{"compound": "gas-phase dissociation n-C3F7⁺ → C2F5⁺ + CF2", "system": "parent molecule: heptafluoropropyl radical", "method": "ωB97M-V//ωB97X-D3(BJ)", "remark": "not checked against measurements", "E_diss at 0 K [eV]": 2.32}
{"compound": "wurtzite AlN with Ca on 4.17% of the cation sites and Zr on 4.17% of the cation sites", "system": "stress-free, one quasi-random Al44Ca2Zr2N48 cell", "method": "DFT-LDA", "remark": "the same calculation in r2SCAN+rVV10 missed its lab check", "thickness-mode electromechanical coupling coefficient kt² [%]": 10.7}
{"compound": "clean Ru(0001)", "system": "reaction RuO4 → RuO3* + O* at a full inhibitor layer of acetic acid (bound by AcOH → C2H3O2* + ½ H2; 7.6 per nm²), surface cell area 1.57 nm², p = 10 Pa", "method": "transition-state theory on rev-vdW-DF2//r2SCAN+rVV10", "remark": "not checked against measurements; each molecule is taken to wait as the bound ion; no saddle was found; the adsorbed precursor is ionized, so this holds only at about one per cell; the inhibitors move aside, over an unknown barrier; the product can fall back, so it assumes a further step that takes 1 s; the products lie above the transition state; with estimated vibrations", "lg(r_net / s⁻¹) per site, competing pathways excluded, T = 150 °C": -22.0, "lg(r_net / s⁻¹) per site, competing pathways excluded, T = 250 °C": -20.1, "lg(r_net / s⁻¹) per site, competing pathways excluded, T = 350 °C": -18.9}
{"compound": "O-site N dopant in amorphous InGaZnO (In/Ga/Zn = 3/1/2)", "system": "n-type limit (E_F at the CBM), chemical potentials set by ½N2 and ½O2, original first shell of the O site: Ga at 1.95 Å, In at 2.08, 2.19 and 2.27 Å", "method": "hybrid DFT (HSE06)", "remark": "a learned potential made the glass; not checked against measurements, and a related check on crystals missed; one site in one model", "ΔE_f (charge +1) [eV]": 4.67, "ΔE_f (charge -1) [eV]": 3.56}
{"compound": "N on O's site in amorphous InGaZnO4", "system": "at an O site originally bonded to Ga at 1.85 Å, Ga at 1.86 Å, Zn at 2.11 Å", "method": "DFT (r2SCAN)", "remark": "a learned potential made the glass; not checked against measurements, and a related check on crystals missed; a single hole may be bound too weakly; one site in one model; includes a lasting rearrangement of the glass", "effective correlation energy U [eV]": 0.21}
{"compound": "P6₃mc phase of ZnO with 1.39% of its zinc atoms replaced by antimony (5.9×10²⁰ cm⁻³)", "system": "regular array of uncharged dopant atoms, r2SCAN-optimized cell of the undoped host, site point group 3m", "method": "DFT (r2SCAN)", "remark": "not checked against measurements; another form is close in energy, and other methods may prefer it", "c-axis lattice strain upon cell relaxation [%]": 0.519, "fractional change in lattice spacing normal to c if the supercell were relaxed [%]": 0.139, "solute lattice expansion coefficient (linear strain per solute number density) [Å3]": 4.52, "computed strain-only band gap change ΔE_g on doping [eV]": -0.017}
{"compound": "gas-phase reaction Sc(Me-amd)3 → Sc(Me-amd)2(CH3) + CH3NCNCH3", "system": "Me-amd: N,N'-dimethylacetamidinate", "method": "transition-state theory on r2SCAN-D4//PBE0-D3(BJ) with Lindemann falloff", "remark": "the same calculation in ωB97M-V missed its lab check on main-group rates; the saddle lies below the separated products; a bond opens before this saddle, over an unknown barrier", "log10 of the upper limit to the rate constant in s⁻¹ at 300 °C in 100 Pa of N2": -7.7}
{"compound": "α-cristobalite SiO2(101) with 4.9 single silanols per nm²", "system": "Cl atom (in AlCl3; bonded to Al; one of 6 alike) of reacted Al2Cl6 (split into 2 × AlCl3 (on O)), coverage 0.61 per nm²", "method": "r2SCAN ΔSCF on r2SCAN+rVV10 geometries", "remark": "its lab check passed, but had no case like this; other products may be lower", "Cl 2p3/2 core ionization energy (relative to the vacuum level of the surface with no adsorbate, calibrated using one experimental peak) [eV]": 204.78}
{"compound": "the aqueous reaction H2O2 + SiH(OH)(SiH3)(SnH3) → H2O + Si(OH)2(SiH3)(SnH3)", "system": "undissociated molecules at 1 mol/L in pure water, no explicit solvent", "method": "ωB97M-V/C-PCM//B3LYP-D4", "remark": "checked against only a few measurements", "ΔG_rxn at 25 °C [kJ mol⁻¹]": -429.3}
{"compound": "Y-doped wurtzite GaN with Y on 8.33% of cation sites", "system": "(0001) monodomain film, in-plane biaxial strain -3%, a single quasi-random Ga44Y4N48 configuration", "method": "r2SCAN+rVV10", "remark": "not checked against measurements", "33 component of the piezoelectric stress tensor e [C/m²]": 0.60, "31 component of the piezoelectric stress tensor e [C/m²]": -0.73, "15 component of the piezoelectric stress tensor e [C/m²]": -0.53, "clamped-film piezoelectric coefficient e31,f [C/m²]": -0.93}
{"compound": "dissociation of adsorbed CH3NH2 into adsorbed CH2NH2 and H on Si/Ti-terminated C54 TiSi2(131) (a < b < c setting)", "method": "harmonic transition-state theory on r2SCAN+rVV10//rev-vdW-DF2", "remark": "the same calculation in rev-vdW-DF2 missed its lab check on barriers", "log10 of the forward rate constant in s⁻¹ at 200 °C": 2.1, "log10 of the forward rate constant in s⁻¹ at 300 °C": 3.8, "log10 of the forward rate constant in s⁻¹ at 400 °C": 4.9, "log10 of the reverse rate constant in s⁻¹ at 300 °C, per site at unit coverages": 7.4, "log10 of the reactive sticking probability at 300 °C": 0.0}
{"compound": "LaF3 surface with (0001) orientation", "system": "reaction La(C2H5)2* + F* → La vacancy + LaF(C2H5)2(g) at a top La atom (originally bonded to 9 F), A = 1.33 nm² per surface cell", "method": "r2SCAN+rVV10", "remark": "not checked against measurements; a state may be metastable", "desorption energy of the volatile etch product [eV]": 5.77}